First-principles data

## TiW₂NiB₃ (space group Cmc2₁, No. 36)
r2SCAN+rVV10, from the Fermi surface results
mean free-carrier plasma frequency ω_pl: 3.30 eV

## CoAl₃Te (space group P4/nmm, No. 129)
r2SCAN+rVV10, from the Fermi surface results
mean free-carrier plasma frequency ω_pl: 3.42 eV

## YAlSi (space group Cmcm)
r2SCAN, from the Fermi surface results
mean free-carrier plasma frequency ω_pl: 4.30 eV

## Mo2In9S4 (space group P-3m1)
r2SCAN+rVV10, from the Fermi surface results
mean free-carrier plasma frequency ω_pl: 6.17 eV